Simulation summary

exchange reaction Al(CH3)2Cl(g) + SiH(CH3)3(g) → AlH(CH3)2(g) + SiCl(CH3)3(g) by ωB97M-V//ωB97X-D3(BJ) (remark: not checked against measurements) → reaction enthalpy at 298 K 56.5 kJ/mol, Gibbs energy of reaction at 100 °C and 1 bar 56.9 kJ/mol, Gibbs energy of reaction at 200 °C and 1 bar 56.9 kJ/mol, Gibbs energy of reaction at 300 °C and 1 bar 56.7 kJ/mol, Gibbs energy of reaction at 400 °C and 1 bar 56.5 kJ/mol